When TiTaCo5Pt (Pmm2) is calculated with DFT-PBEsol, the bulk modulus is 262 GPa.